Simulation summary

TASK gives interstitial H near the interface of SiO2 on relaxed Si0.25Ge0.75(001) (in the Si0.25Ge0.75, 8.6 Å from interface 1, relaxed at charge +1 with bonds to 1 Ge + 1 Si and at charge -1 with bonds to 1 Si) (remark: one site in one model; the same calculation in HSE06 missed its lab check) a transition level above valence band of Si0.25Ge0.75 (+1/-1) of 0.26 eV.